Q: What does HSE06+D3 give for tetradymite-type Bi₂Te₂Se in R3̄m (+1.5% uniaxial strain along [1-100])?
A: The mean atomic volume is 33 Å^3/atom.

Task: estimate the DFT-PBEsol result for Ba3SrPb2O8 in Amm2.
Answer: mean atomic volume 17 Å^3/atom

Q: What does PET-OMat-S (machine-learned potential) give for RuCo4Al5 in P4/mmm?
A: The elastic modulus C44 is 131.2 GPa, the isotropic Poisson ratio (VRH) is 0.254, the longitudinal sound velocity vl (polycrystalline) is 6.987 km/s, the vt (polycrystal) is 4.015 km/s and the Debye temperature from elastic constants is 579.5 K.

Q: What does DFT (r2SCAN) give for ZrNbSi₂Bi₂ in P4mm (-2.4% uniaxial strain along [001])?
A: The lattice parameter a is 3.796 Å, the c-axis length is 8.471 Å, the mass density is 8.955 g cm⁻³, the mean NN distance is 2.795 Å, the shortest center-to-vertex distance in the Si coordination polyhedron is 2.684 Å and the maximum first-shell bond length around silicon is 2.794 Å.